DFT results

crystal; case; functional; DOS near E_F (about ±0.2 eV) [states/eV per atom]; Fermi-surface average of v_F [10⁵ m/s]; largest atomic spin magnetic moment [μB]
infinite-layer LaNiO2; under biaxial strain of -1.6% in the (001) plane; DFT-LDA; 0.311; 5.040; 0.000